First-principles data

With r2SCAN+rVV10, we obtain for Mn6 cluster on Pt(111) (lowest heaped or upright form) a shortest Mn-Mn distance within the cluster of 2.64 Å, a shortest distance to a surface Pt atom of 2.48 Å, a net Bader charge on the cluster of 3.36 e, a net Hirshfeld spin moment on the cluster of 0.5 μB and an adhesion energy against the free cluster frozen in this shape (positive if bound) of 17.25 eV.

With r2SCAN+rVV10, we obtain for Mn_2/(2×2)-O/Ru(0001) (θ_O = 0.25 ML, O at hcp sites) (lowest flat-lying form) (remark: the slab's magnetism may be an artefact) a shortest Mn-Mn distance within the cluster of 2.68 Å, a shortest distance to a surface O atom of 1.99 Å, a net Bader charge on the cluster of 1.42 e, a net Hirshfeld spin moment on the cluster of 0.0 μB and an adhesion energy against the free cluster frozen in this shape (positive if bound) of 6.22 eV.